| Formula | Space group | Case | Functional | Result |
|---|---|---|---|---|
| HgNa2GeS4 | I-42m | - | r²SCAN | theoretical band gap 1.6 eV |
| Co5Mn4 | I4/mmm | uniaxial strain ε = +3.6% along [100] | r²SCAN | density of states within about 0.2 eV of the Fermi level 0.403 states/eV per atom; spin polarisation near the Fermi level -22.95 %; largest spin moment on one atom 3.540 μB; energy relative to the unstrained cell 6.129 meV/atom; uniaxial stress, positive in tension 4.345 GPa |
| Ga2Hf3 | P4/mbm | biaxial ε_∥ = +2%, (001) plane | optB88-vdW | theoretical band gap 0.0 eV |
| Ca3Cu2O5 | Immm | +0.5% biaxial strain in the (010) plane | r²SCAN | density of states within about 0.2 eV of the Fermi level 0.227 states/eV per atom; energy relative to the unstrained cell 0.323 meV/atom; mean in-plane stress, positive in tension 1.152 GPa |
| Re3Se2Te4 | P-6m2 | - | r²SCAN+rVV10 | density of states within about 0.2 eV of the Fermi level 0.492 states/eV per atom; spin polarisation near the Fermi level 71.38 %; largest spin moment on one atom 0.904 μB |
| Co4P4Se3S | R3 | lattice fixed to that of Rh4P4Se3S | HSEsol | theoretical band gap 1.6 eV |
| Si3H10Cl2N2O4 | P-1 | - | r²SCAN+D3(BJ) | theoretical smallest direct gap 5.228 eV |
| FeSi5 | I4/mcm | - | HSE12 | density of states within about 0.4 eV of the Fermi level 0.295 states/eV per atom |